{"compound": "SiMe3(NMe2) adsorbed on α-cristobalite SiO2(101) with 4.9 Si-H per nm²", "system": "coverage 0.61 per nm², intact", "method": "r²SCAN+rVV10", "shortest non-bonded adsorbate N to surface Si distance [Å]": 3.42}